[r²SCAN] amorphous InGaZnO4 of low density (4.75 g/cm³), O atom (bonded to 1 In and 2 Ga; 3.95 Å from the defect) at an O vacancy holding two H (charge +2; as one H on metal and a hydroxyl; the missing O was bonded to 2 In and 1 Zn; nearest metals In at 2.0 Å, Zn at 2.5 Å, Zn at 2.8 Å, Zn at 3.7 Å and Ga at 4.0 Å) (remark: not checked against measurements; a learned potential made the glass; includes a lasting rearrangement of the glass; without the cell's charged background, about 0.2 eV higher per unit of positive charge; with the core hole its sign may differ): ΔE_B(O 1s, initial state) with respect to the pristine-film O average = 0.09 eV, initial-state chemical shift of the O 1s XPS binding energy from the same atom's defect-free value = 0.32 eV
[DD-PBE0] Cl on O's site in amorphous In-Ga oxide (In:Ga = 2:1), at an O site originally bonded to Ga at 1.90 Å, In at 2.14 Å, In at 2.20 Å, In at 2.43 Å, Fermi level at the conduction band minimum, against ½Cl2 and ½O2 (remark: a learned potential made the glass; not checked against measurements; one site in one model): ΔE_f (charge +1) = 2.67 eV